{"compound": "S vacancy with 2 H atoms added near the interface between amorphous HfO2 and monolayer MoS2", "system": "1.5 Å from interface 1 in monolayer MoS2", "method": "r²SCAN+rVV10", "remark": "one site in one model; the passivant doesn't stay bonded at the defect; its depth differs with its charge; not checked against measurements", "binding energy (positive if bound) relative to 2 separate atoms of interstitial H 0.2 Å into the amorphous HfO2 (Fermi level at the VBM of monolayer MoS2) [eV]": -0.36, "binding energy (positive if bound) relative to 2 separate atoms of interstitial H 0.2 Å into the amorphous HfO2 (Fermi level at mid-gap of monolayer MoS2) [eV]": -0.36}